First-principles data

DFT (PBEsol) run on columbium carbide (Fm3̄m, #225), in tension along [110], other stresses relaxed (remark: the same calculation in r2SCAN missed its lab check; in r2SCAN an instability sets in before the peak) finished: ideal tensile strength (first peak of the true stress) = 62.8 GPa
r2SCAN meta-GGA run on magnesium aluminium oxide (Fd3̄m, #227), spinel structure, in tension along [111], other stresses relaxed (remark: this method missed its lab check) finished: ideal tensile strength (first peak of the true stress) = 46.2 GPa, ratio of the ideal strength to the Young's modulus = 0.124
rev-vdW-DF2 run on zirconium disulphide (P3̄m1, #164), 1T polytype, in tension along [0001], other stresses relaxed (remark: the same calculation in r2SCAN+rVV10 missed its lab check) finished: ideal tensile strength (first peak of the true stress) = 1.63 GPa
RPBE run on Σ9 (221)[11̄0] symmetric tilt grain boundary in fcc Cu, pulled along its normal at 0 K with the lateral lattice held, 80-site bicrystal 5.1 Å across at its narrowest with boundaries 12 Å apart, 450 eV cutoff (remark: not checked against measurements; usually a few % past an instability) finished: ideal tensile strength (the highest normal stress) = 11.9 GPa
RPBE run on ZrC (Fm-3m), in tension along [111], other stresses relaxed (remark: the same calculation in r2SCAN missed its lab check; in r2SCAN an instability sets in before the peak) finished: ideal tensile strength (first peak of the true stress) = 71.7 GPa
r2SCAN meta-GGA run on wolfram (Im3̄m, #229), ordered substitutional alloy with Ir occupying 1/16 of the W sites, neutral W15Ir cell of symmetry Pm-3m, in tension along [100], other stresses relaxed (remark: not checked against measurements; earlier instabilities weren't tested) finished: ideal tensile strength (first peak of the true stress) = 25.6 GPa, engineering tensile strain at the peak stress = 12.5 %, change in the ideal tensile strength from the pure host's = -20.8 %
RPBE run on (101̄1)[12̄10] symmetric tilt grain boundary in hcp Ru, pulled along its normal at 0 K with the lateral lattice held, 28-site bicrystal 2.7 Å across at its narrowest with boundaries 14 Å apart, 450 eV cutoff (remark: not checked against measurements; usually a few % past an instability) finished: ideal tensile strength (the highest normal stress) = 35.6 GPa
RPBE run on platinum (Fm3̄m, #225), in tension along [100], other stresses relaxed (remark: the same calculation in r2SCAN missed its lab check; sensitive to the electronic smearing; in r2SCAN an instability sets in before the peak) finished: ideal tensile strength (first peak of the true stress) = 25.0 GPa
RPBE run on RuSi (Pm-3m), under a constant hydrostatic pressure of 4 GPa, in tension along [111], other stresses relaxed, stress and strain counted from the hydrostatic state (remark: not checked against measurements; in r2SCAN an instability sets in before the peak) finished: ideal tensile strength (first peak of the true stress) = 20.5 GPa, engineering tensile strain at the peak stress = 27.5 %
RPBE run on titanium trialuminide (I4/mmm, #139), D022 structure, in tension along [100], other stresses relaxed (remark: the same calculation in r2SCAN missed its lab check) finished: ideal tensile strength (first peak of the true stress) = 16.0 GPa
RPBE run on cobalt metal (P6₃/mmc, #194), under a constant hydrostatic pressure of 8 GPa, in tension along [0001], other stresses relaxed, stress and strain counted from the hydrostatic state (remark: not checked against measurements; in PBEsol an instability sets in before the peak) finished: ideal tensile strength (first peak of the true stress) = 40.1 GPa, engineering tensile strain at the peak stress = 30 %
RPBE run on AuSn (P6₃/mmc, #194), NiAs-type structure, in tension along [0001], other stresses relaxed (remark: the same calculation in r2SCAN missed its lab check) finished: ideal tensile strength (first peak of the true stress) = 2.92 GPa
rev-vdW-DF2 run on diantimony tritelluride (R3̄m, #166), tetradymite structure, in tension along [2-1-10], other stresses relaxed (remark: the same calculation in r2SCAN+rVV10 missed its lab check; in r2SCAN+rVV10 an instability sets in before the peak) finished: ideal tensile strength (first peak of the true stress) = 6.12 GPa
DFT (PBEsol) run on trimolybdenum silicide (Pm3̄n, #223), Cr3Si-type structure, in tension along [100], other stresses relaxed (remark: the same calculation in r2SCAN missed its lab check; in r2SCAN an instability sets in before the peak) finished: ideal tensile strength (first peak of the true stress) = 41.1 GPa
RPBE run on copper monoiodide (F4̄3m, #216), in tension along [110], other stresses relaxed (remark: the same calculation in r2SCAN missed its lab check; in r2SCAN an instability sets in before the peak) finished: ideal tensile strength (first peak of the true stress) = 3.36 GPa
r2SCAN meta-GGA run on boron monophosphide (F4̄3m, #216), in tension along [111], other stresses relaxed (remark: this method missed its lab check) finished: ideal tensile strength (first peak of the true stress) = 36.4 GPa, ratio of the ideal strength to the Young's modulus = 0.085